Calculations on a neutral As(i) center in InGa3Al2As6 in P1 (simulation box of 24 atoms) with r2SCAN (remark: doubtful) yield a total magnetic moment per cell of 0.111 Bohr magnetons and a max. atomic spin moment ms of 0.024 Bohr magnetons.

With LDA, we obtain for a Pb(S) center in beta-gallium(II) sulfide in P6_3/mmc (1 of 16 replaced) (remark: doubtful: the moment doesn't fit the electron count, so bands are partly filled on this k-mesh) a total magnetic moment per cell of 0.625 Bohr magnetons and a max. atomic spin moment ms of 0.079 Bohr magnetons.

Calculations on a neutral S vacancy in BaSO4 in Pnma (48-atom cell) with OFR2 yield a total magnetic moment per cell of 6 Bohr magnetons and a max. atomic spin moment ms of 1.340 Bohr magnetons.

With r2SCAN, we obtain for a neutral Ge vacancy (site 1 of 2) in SnGe3O8 in P2/m (48-atom cell) a total magnetic moment per cell of 4 Bohr magnetons and a max. atomic spin moment ms of 0.751 Bohr magnetons.

Calculations on a neutral As vacancy in Cd3AsI3 in Pm (28-atom cell) with LDA (remark: doubtful) yield a total magnetic moment per cell of 0.325 Bohr magnetons and a max. atomic spin moment ms of 0.071 Bohr magnetons.

Calculations on a Ga(Ge) center in Ba2FeGe2O7 in P-42_1m (1 of 8 replaced) with PBEsol yield a total magnetic moment per cell of 17 Bohr magnetons and a max. atomic spin moment ms of 3.413 Bohr magnetons.

With r2SCAN, we obtain for a Cl(S) center (site 3 of 3) in MgLa3AlS7 in P6_3 (1 of 14 replaced) (remark: doubtful) a total magnetic moment per cell of 0.329 Bohr magnetons and a max. atomic spin moment ms of 0.033 Bohr magnetons.

Calculations on a Pb(Ag) center in a sheet of Ag2HfCl6 (1 of 8 replaced) with LDA (remark: doubtful) yield a total magnetic moment per cell of 0.468 Bohr magnetons and a max. atomic spin moment ms of 0.069 Bohr magnetons.

With PBEsol, we obtain for a Bi(S) center (site 1 of 5) in a sheet of TiSn4S5Se5 (1 of 10 replaced) (remark: doubtful: it relaxed to a cell whose proportions differ from the given one's by over 8%) a total magnetic moment per cell of 0.313 Bohr magnetons and a max. atomic spin moment ms of 0.048 Bohr magnetons.

Calculations on a Bi(Mg) center in Rb3MgH5 in I4/mcm (1 of 4 replaced) with WC yield a total magnetic moment per cell of 1 Bohr magnetons and a max. atomic spin moment ms of 0.180 Bohr magnetons.

With r2SCAN, we obtain for a neutral V(Na) center in CsNaHgTe2 in C2/m (simulation box of 30 atoms) a total magnetic moment per cell of 1 Bohr magnetons and a max. atomic spin moment ms of 0.131 Bohr magnetons.

Calculations on a Bi(Mg) center (site 2 of 3) in Mg3Cd3SSe5 in Cm (1 of 9 replaced) with LDA (remark: doubtful: the moment doesn't fit the electron count, so bands are partly filled on this k-mesh) yield a total magnetic moment per cell of 0.750 Bohr magnetons and a max. atomic spin moment ms of 0.410 Bohr magnetons.